Computed values

one additional F atom incorporated in an amorphous Ta$_4$N$_5$ matrix, mean over cells, no tunneling; r2SCAN + harmonic transition-state theory (remark: not checked against measurements; a most stable site has a host atom moved to another place, and a lower one may have been missed; an unconverged hop may be higher; for H in metallic glasses such barriers are mostly above the measured ones; a learned potential made the glass; may be off by several orders of magnitude); diffusion coefficient at 25 °C as log₁₀(D/(m²/s)): -59.1; diffusion coefficient at 100 °C as log₁₀(D/(m²/s)): -48.6; diffusion coefficient at 400 °C as log₁₀(D/(m²/s)): -29.9
a-Ga-Zn-O (Ga:Zn = 1:5) containing an O_i defect, at a site where it rests at charge 0 as a peroxide ion, with O bonded to Zn at 1.93 Å, Zn at 1.95 Å, and O bonded to Zn at 1.95 Å, Ga at 1.98 Å, Fermi level at the conduction band minimum, against ½O2; DFT-r2SCAN (remark: a learned potential made the glass; not checked against measurements, and a related check on crystals missed; a single hole may be bound too weakly; one site in one model); charged-state formation energy (q = -1): -0.06 eV